TM gives a (10-10) film of Ca6PdBi2 (about 7 Å thick (on the ordered crystal's own axes), with Sr for the outermost Ca) a computed band gap of 0.00 eV. HSE predicts that a (110)-oriented surface of Cd₃ZnTe₄ [Pmc2₁, no. 26] (8.6-Å-thick slab) has a computed band gap of 2.30 eV. DFT-LDA predicts that CuAgCd₄Ga₂Se₈ [Pm, no. 6] has a computed band gap of 0.21 eV. r²SCAN predicts that a (010)-oriented surface of Sc₆Sb₅Se [C2/m, no. 12] (6.1-Å-thick slab) has a computed band gap of 0.00 eV. HSE predicts that CsAgRuBrCl₅ [P1, no. 1] (remark: doubtful: the cells may be in different spin or electronic states, so their differences needn't come from the stated change) has a computed band gap of 1.18 eV. r²SCAN predicts that Sc₃As₂S [P3̄m1, no. 164] has a computed band gap of 0.00 eV. mBJ gives Mg₄N₂HF [Imma, no. 74] a computed band gap of 3.04 eV. r²SCAN gives YbCuBi [P63mc] a computed band gap of 0.00 eV.